DFT results

| crystal | space group | system | method | remark | relative energy vs. the R3m polymorph [meV/atom] |
|---|---|---|---|---|---|
| AgBiTe2 | R-3m | started as P-3m1 | HSE06 | doubtful: it includes the strain energy of another functional's geometry | -125.9 |
| HgSbAs | P3m1 | - | TM | doubtful: it includes the strain energy of another functional's geometry | -18.61 |
| orthorhombic ZnSnN2 | Pna2_1 | - | rev-vdW-DF2 | - | -104.8 |
| 4H-SiC | - | started as P63mc (form 1) | Tersoff (force field) | - | 0.00 |
| FeCu2Al4 | I4/mmm | - | optB88-vdW | doubtful: it includes the strain energy of another functional's geometry | -13.96 |
| InN | F-43m | - | GFN1-xTB (tight binding) | - | -3.56 |
| WO2 | I41/amd | - | MACE-MPA-0 (machine-learned potential) | doubtful: it includes the strain energy of another functional's geometry | -349.4 |
| HgS | P4_2/mnm | - | PET-OMAD-S (machine-learned potential) | - | 26.95 |
| wurtzite SnC | - | - | r2SCAN | - | -1.72 |
| SrNiPdSi | P-3m1 | - | LDA | doubtful: it includes the strain energy of another functional's geometry | -0.42 |
| YPdAu4 | Cmcm | - | SevenNet-0 (machine-learned potential) | doubtful: it relaxed to a cell whose proportions differ from the given one's by over 8% | -7.82 |
| CaInI3 | P2_1/m | - | SevenNet-l3i5 (machine-learned potential) | doubtful: it includes the strain energy of another functional's geometry | -28.35 |